{"formula": "NaSr2LaSe4", "sg": "P2/m", "case": "-1.5% biaxial strain in the (001) plane", "xc": "PET-OMAD-S (machine-learned potential)", "energy relative to the unstrained cell [meV/atom]": 2.529, "mean in-plane stress, positive in tension [GPa]": -0.977}
{"formula": "PdSe2", "sg": "P21/c", "case": "+2% biaxial strain in the (001) plane", "xc": "DFT (LDA)", "energy relative to the unstrained cell [meV/atom]": 6.658, "mean in-plane stress, positive in tension [GPa]": 1.322}
{"formula": "Na2NiZnO4", "sg": "P2/m", "case": "-2.4% uniaxial strain along [100]", "xc": "PET-MAD-S 1.6 (machine-learned potential)", "energy relative to the unstrained cell [meV/atom]": 3.685, "uniaxial stress, positive in tension [GPa]": -4.963}
{"formula": "Pb5SnS4Se2", "sg": "P-3m1", "case": "+1.2% biaxial strain in the (11-20) plane", "xc": "DFT-r2SCAN", "energy relative to the unstrained cell [meV/atom]": 2.468, "mean in-plane stress, positive in tension [GPa]": 1.190}